DFT results

Ir4Mo5Rh(110) surface (P4/mmm, #123), t_film = 7.7 Å
functional: DFT (r2SCAN)
work function: 4.67 eV

MoTi2(001) surface (I4/mmm, #139), t_film = 4.7 Å
functional: DFT (LDA)
work function: 3.73 eV

Hf2Nb2CN2 (Imm2), (100) surface, 6.6 Å film
functional: HSE03
work function: 2.89 eV

Au5CuSn6(10-10) surface (P-31m, #162), t_film = 12.9 Å
functional: DFT (LDA)
work function: 4.51 eV

CGeNbZr(11-20) surface (P-3m1, #164), t_film = 6.5 Å
functional: hybrid DFT (HSE06)
work function: 3.63 eV

MoNiTi2(110) surface (P4/mmm, #123), t_film = 8.7 Å
functional: v2-sregTM
work function: 4.41 eV

InRh2Ta2(001) surface (I4/mmm, #139), t_film = 8.4 Å
functional: hybrid DFT (HSE06)
work function: 4.72 eV

CuSc2Y, (110) thin film, thickness ≈ 8 Å, indices referred to the ordered cell, Li substituted for the outermost Sc
functional: hybrid DFT (HSE06)
work function: 2.99 eV

CaLa4Zn5 (P4/mmm), (110) surface, 10.4 Å film
functional: hybrid DFT (HSE06)
work function: 2.97 eV

Y2CuGa (P4/mmm), (110) surface, 9.7 Å film
functional: hybrid DFT (HSE06)
work function: 3.45 eV

AgAu2RhSc4(10-10) surface (R-3m, #166), t_film = 5.4 Å
functional: DFT (r2SCAN)
work function: 3.40 eV

GaPt2Si(001) surface (P21/m, #11), t_film = 18.7 Å
functional: DFT-PBEsol
work function: 4.21 eV